formula  symmetry  functional  result
wurtzite BeTe  P63mc  r2SCAN  C11 120 GPa; C12 33.6 GPa; C13 20.6 GPa; C33 140 GPa; C44 35.3 GPa
Hf3NbZn2  P4/mmm  r2SCAN  volume-specific absorption cross-section σ_abs/V of a small sphere in H₂O (400–700 nm) 13 μm²/μm³; volume-specific absorption cross-section σ_abs/V of a small sphere in H₂O (700–1350 nm) 6.0 μm²/μm³
Heusler Ni2MnSn  Fm-3m  r2SCAN  mean Bader charge on nickel atoms -0.45 e; mean Bader charge on manganese atoms 0.68 e; mean Bader charge on tin atoms 0.22 e
Zr2Ni2Ga  Immm  r2SCAN  V_zz(Zr) -0.69 ×10²¹ V/m²; EFG asymmetry (Zr) 0.95; magnitude of C_Q(Zr) 2.93 MHz; highest NQR transition frequency for Zr 0.783 MHz; V_zz(Ni) -3.51 ×10²¹ V/m²; EFG asymmetry (Ni) 0.69